Within rev-vdW-DF2, the band of the umbrella of CH3 bonded to Si (mixed with the rock of CH3 bonded to N; 2 modes per cell) at the reacting site before the step O-H* + O-SiMe2(NMe2)* → (O)2SiMe2* + HNMe2 (earlier: SiMe2(NMe2)2 binds at O-H and loses NMe2 as HNMe2) on amorphous SiO2 with 4.1 OH per nm² (1.5 nm² cell) (remark: not checked against measurements; one small patch, and a learned potential made the glass) is found to have an infrared band strength per cell for out-of-plane polarisation of 21 km/mol.